compound; symmetry; case; theory; remark; mh* (harmonic average over directions) [mₑ]
LaLuAl2O6; R3, no. 146; under biaxial strain of +1% in the (0001) plane; optB88-vdW; doubtful; 0.996